DFT results

Q: What does PBE give for ordered GeZnSe0.5Te1.5 (P4/mmm)?
A: The calculated band gap is 0.0 eV.

Q: What does MACE-MPA-0 (machine-learned potential) give for Ta2O5 (Cmmm) (remark: without LO-TO splitting)?
A: The highest zone-center phonon is 809 cm-1.

Task: estimate the r²SCAN result for In2AlAs2Bi (P3m1) (under an applied pressure of 3 GPa).
Answer: density of states within about 0.2 eV of the Fermi level 0.060 states/eV per atom

Q: What does r²SCAN give for LiMnVO4 (Cmcm)?
A: The magnetic moment is 0.0 μB/atom.

Q: What does vdW-DF2 give for TiSi2C3 (P3m1) (remark: doubtful: it includes the strain energy of another functional's geometry)?
A: The formation energy is 0.4 eV/atom.

Q: What does HSE06@PBE give for cubic perovskite CsCdF3 (sheared by +3.6% between the [001] and [110] axes)?
A: The calculated band gap is 5.2 eV.

Task: estimate the PBEsol result for Co2CuAl2 (P3m1).
Answer: formation energy -0.2 eV/atom

Q: What does PBEsol give for LaScAl2O6 (P-3m1) (remark: doubtful: it includes the strain energy of another functional's geometry)?
A: The formation energy is -3.1 eV/atom.

Q: What does MACE-MPA-0 (machine-learned potential) give for CrZn3As2Cl2 (Cmm2)?
A: The shear modulus (Hill average) is 19.26 GPa, the Young's modulus (Hill average) is 49.37 GPa, the Poisson's ratio (Hill average) is 0.282, the longitudinal speed of sound in a polycrystal is 3.725 km/s, the transverse speed of sound in a polycrystal is 2.052 km/s and the elastic Debye temperature is 245.7 K.

Q: What does PBEsol give for Ti3PtGe4 (Pm)?
A: The density of states within about 0.2 eV of the Fermi level is 0.510 states/eV per atom.

Task: estimate the PBE result for Co3NiAl4 (R3) (-1% axial strain in the [11-20] direction).
Answer: calculated band gap 0.0 eV

Task: estimate the PBE result for ordered Zr0.25Ti0.75Si (Pmm2) (remark: doubtful: it includes the strain energy of another functional's geometry).
Answer: formation energy -0.5 eV/atom

Task: estimate the revPBE+D3(BJ) result for AlCl3 (C2/m).
Answer: calculated band gap 5.1 eV

Q: What does PBE+D3(BJ) give for β-NaS (biaxially strained by +1% in the (0001) plane)?
A: The energy relative to the unstrained cell is 0.774 meV/atom and the mean in-plane stress, positive in tension is 0.787 GPa.

Q: What does PBE give for DyBi2O4Br (P4/mmm)?
A: The magnetic moment is 0.6 μB/atom.

Task: estimate the r²SCAN result for Sr2MnF6 (Cmce).
Answer: largest spin moment on one atom 4.580 μB

Q: What does r2SCAN+D3(BJ) give for Mo2SSe3 (Pmn21) (-2.4% biaxial strain in the (001) plane, other dimensions held) (remark: doubtful)?
A: The electron effective mass is 0.49 m_e.

Q: What does rev-vdW-DF2 give for WMoTe4 (P-6m2) (-1% biaxial strain in the (0001) plane)?
A: The volume is 25 Å³/atom.

Task: estimate the rev-vdW-DF2 result for WZrSe3Te (P3m1) (on the lattice of WMoSe3Te).
Answer: mean distance to the nearest neighbour 2.623 Å and mean distance from the Zr site to its 6 nearest neighbours 2.644 Å

Task: estimate the r²SCAN result for ilmenite-type MnGeO3 (R-3) (at 20 GPa).
Answer: change in volume -8.476 %

Task: estimate the PBEsol result for Cu2GaInO4 (P-3m1).
Answer: formation energy -1.2 eV/atom

Q: What does SCAN give for RuRh (P-3m1)?
A: The volume is 14 Å³/atom.

Task: estimate the PW91 result for a two-dimensional crystal of SbGaSe2Te (biaxial in-plane strain ε = +1%) (remark: doubtful).
Answer: electron affinity 4.5 eV

Q: What does GFN1-xTB (tight binding) give for ordered In0.5Ga0.25Al0.25N (P3m1) (biaxially strained by -1% in the (0001) plane)?
A: The energy relative to the unstrained cell is 1.396 meV/atom and the mean in-plane stress, positive in tension is -1.545 GPa.

Task: estimate the PBE result for LuYAl2O6 (Imm2) (remark: doubtful).
Answer: lowest optical phonon at the zone centre (negative if imaginary) 68.97 cm⁻¹

Q: What does r²SCAN give for NiAs-type CrTe (remark: not the ground state)?
A: The calculated band gap is 0.0 eV.
When it is measured, the band gap is 0 eV (B8_1 (NiAs type), metallic, no gap).

Q: What does vdW-DF2 give for Mg2SbI (R3m) (remark: without LO-TO splitting)?
A: The highest zone-center phonon is 277 cm-1.

Q: What does PBE+D3(BJ) give for Hf3ZrS6Se2 (Cm) (+2.4% biaxial strain in the (100) plane)?
A: The longest distance from Hf to its first shell of neighbours is 2.675 Å and the strain normal to the (100) plane is -0.969 %.

Task: estimate the PBEsol result for Ga3Al3P2N4 (Cm).
Answer: hole mass (harmonic mean over directions) 0.779 m_e

Task: estimate the WC result for Pb3SSeTe (P3m1) (remark: doubtful: the gap is so narrow that the bands may be inverted).
Answer: hole mass (harmonic mean over directions) 0.100 m_e

Q: What does LAK give for MgFBr (P6_3/mmc) (-1.2% axial strain in the [1-100] direction)?
A: The calculated band gap is 4.6 eV.

Task: estimate the r²SCAN result for Zr5CN4 (C2/m).
Answer: density of states within about 0.2 eV of the Fermi level 0.293 states/eV per atom